Simulation summary

Crystal, Space group, System, Functional, Remark, Result
Sc₃Pt₂In, "P4/mmm, #123", -, HSE06, -, N(E) within ~0.2 eV of E_F 0.410 states/eV per atom
Ba₂Sr₃Pd, "Immm, #71", "(1 0 0)-oriented surface, 8.8-Å-thick slab", rev-vdW-DF2, -, N(E) within ~0.2 eV of E_F 0.848 states/eV per atom
CsCuCoS2, I-4m2, -, PBEsol, -, N(E) within ~0.2 eV of E_F 0.813 states/eV per atom; spin polarisation near the Fermi level -50.92 %; largest local magnetic moment (spin contribution) 1.831 Bohr magnetons
Au2In3, P63/mmc, "(0001) surface, 19.9 Å film", r2SCAN+D3(BJ), doubtful, N(E) within ~0.2 eV of E_F 0.415 states/eV per atom
Sc₄Bi₂O, "I4/mmm, #139", -, PBEsol, -, N(E) within ~0.2 eV of E_F 0.794 states/eV per atom; Voigt–Reuss–Hill shear modulus 29.92 GPa; VRH Young's modulus 80.67 GPa; C11 153.5 GPa; C12 55.89 GPa; C13 64.42 GPa
Mg₂Rh, "Cmcm, #63", "(1 1 0)-oriented surface, 12.4-Å-thick slab", PBEsol, -, N(E) within ~0.2 eV of E_F 0.402 states/eV per atom
CoPt₃, "R3̄m, #166", "(112̄0)-oriented surface, 6.8-Å-thick slab", HSE12s, -, N(E) within ~0.2 eV of E_F 0.407 states/eV per atom; spin polarisation near the Fermi level -23.79 %; largest local magnetic moment (spin contribution) 2.619 Bohr magnetons
Ti₅V₇, "P3̄m1, #164", "(101̄0)-oriented surface, 4.3-Å-thick slab", r2SCAN, -, N(E) within ~0.2 eV of E_F 1.557 states/eV per atom